Simulation summary

According to r2SCAN meta-GGA, Bi replacing Zr (site 1 of 2) in Zr4SnS8 (space group R-3m, no. 166) (substituted fraction x = 1/8) has a density of states within about 0.4 eV of the Fermi level of 0.366 states/eV per atom.
Experimentally, WO3 (P21/c) has a band gap of 2.7 eV (n-type). According to TASK, Ge replacing W in WO3 (space group P-42_1m, no. 113) (substituted fraction x = 1/8) (remark: doubtful) has a computed widest gap near the Fermi level of 1.190 eV.
At the TM level, Mg substituting for Ta in TaS2 (space group R-3m) (1 in 8) (remark: doubtful: it includes the strain energy of another functional's geometry) shows a substitution energy of 0.61 eV.
At the LDA+U level, the (11-20) surface of CuAlF6 (space group R-3) (4.8 Å film) shows an electron affinity of 9.34 eV.